cubic LaCuO₃ by r²SCAN+rVV10 -> density 7.41 g/cm³, energy above competing phases 16 meV/atom, cohesive energy 5.71 eV/atom
TaCCl (Pmmn) by r²SCAN+D4 -> density 6.78 g/cm³, states at Fermi level 0.003 per eV per atom
Bi2MgGeO6 (R3) by r2SCAN meta-GGA -> density 8.40 g/cm³, energy above competing phases 49 meV/atom, cohesive energy 4.51 eV/atom
B2 RuAl (Pm-3m) by r2SCAN meta-GGA -> density 8.02 g/cm³, energy above competing phases -74 meV/atom, cohesive energy 5.66 eV/atom, states at Fermi level 0.77 per eV per atom; vs observed: density = 7.87 g/cm³ (CsCl type (B2), theoretical density)
SrPtH₄ (P4/mmm) by r2SCAN meta-GGA -> density 6.13 g/cm³, energy above competing phases 169 meV/atom
Li₄FeN₂ (Immm) by r2SCAN meta-GGA -> density 2.09 g/cm³, cohesive energy 3.29 eV/atom
HoTa4C5 (I4/m) by r2SCAN meta-GGA -> density 13.40 g/cm³, energy above competing phases 39 meV/atom, states at Fermi level 0.26 per eV per atom
Na₂CO₃ (Cc) by DFT (PBEsol) -> density 2.56 g/cm³; vs observed: Na2CO3 (natrite, C2/m): density = 2.54 g/cm³
Li₂Pt₂B (P4/mbm) by r2SCAN meta-GGA -> density 10.16 g/cm³, energy above competing phases -78 meV/atom, cohesive energy 4.78 eV/atom, states at Fermi level 0.17 per eV per atom
CoAlSi (F-43m) by r2SCAN meta-GGA -> density 4.67 g/cm³, energy above competing phases 106 meV/atom, cohesive energy 4.65 eV/atom, states at Fermi level 0.62 per eV per atom
Rb₂H₂TeSe (Pm) by r²SCAN+rVV10 -> density 3.88 g/cm³, energy above competing phases 30 meV/atom, cohesive energy 2.66 eV/atom
TcSb (P6₃/mmc) by r2SCAN meta-GGA -> density 9.12 g/cm³, cohesive energy 4.31 eV/atom, states at Fermi level 0.65 per eV per atom
ScCu₂Si₂ (I4/mmm) by r2SCAN meta-GGA -> density 5.23 g/cm³, energy above competing phases -35 meV/atom, cohesive energy 4.76 eV/atom, states at Fermi level 0.20 per eV per atom
PtCu (P6₃/mmc) by r2SCAN meta-GGA -> density 15.74 g/cm³, energy above competing phases 12 meV/atom, cohesive energy 4.96 eV/atom, states at Fermi level 0.38 per eV per atom; vs observed: PtCu (hongshiite, R-3m): density = 15.75 g/cm³
NbGe₂ (Fddd) by r2SCAN meta-GGA -> density 8.08 g/cm³, cohesive energy 5.02 eV/atom, states at Fermi level 0.338 per eV per atom; vs observed: NbGe2 (CrSi2 type, P6222): density = 8.295 g/cm³ (X-ray density)
Bi₂CdTe₃ (P3̄m1) by r2SCAN meta-GGA -> density 7.77 g/cm³, cohesive energy 2.25 eV/atom, states at Fermi level 0.214 per eV per atom
Cu₂SnTe₃ (Imm2) by r²SCAN+rVV10 -> density 6.16 g/cm³, energy above competing phases 18 meV/atom, cohesive energy 3.36 eV/atom, states at Fermi level 0.07 per eV per atom; vs observed: Cu2SnTe3 (cubic, F-43m): density = 6.28 g/cm³ (calculated from X-ray cell)
Cs₂RhTlH₆ (Fm3̄m) by r²SCAN+rVV10 -> density 5.89 g/cm³, energy above competing phases 41 meV/atom, cohesive energy 2.64 eV/atom
YCu₂Sn₂ (P4/nmm) by r2SCAN meta-GGA -> density 7.43 g/cm³, energy above competing phases 48 meV/atom, cohesive energy 4.05 eV/atom, states at Fermi level 0.30 per eV per atom
LiAgBe₄ (F4̄3m) by r²SCAN+rVV10 -> density 4.17 g/cm³, energy above competing phases 6 meV/atom, cohesive energy 3.43 eV/atom, states at Fermi level 0.16 per eV per atom
Ti₃NiH (P4₂/mmc) by r2SCAN meta-GGA -> density 5.37 g/cm³, energy above competing phases 105 meV/atom, cohesive energy 4.44 eV/atom, states at Fermi level 0.76 per eV per atom
PtRhSBr₅ (P1̄) by r²SCAN+rVV10 -> density 6.03 g/cm³, energy above competing phases 7 meV/atom, cohesive energy 3.26 eV/atom
BaPtH₂ (P4/mmm) by r2SCAN meta-GGA -> density 9.06 g/cm³, energy above competing phases 83 meV/atom, cohesive energy 3.73 eV/atom, states at Fermi level 0.22 per eV per atom
Li₂Ba₄Cd₃P₆ (Cmcm) by r²SCAN+rVV10 -> density 4.84 g/cm³, energy above competing phases -27 meV/atom, cohesive energy 3.47 eV/atom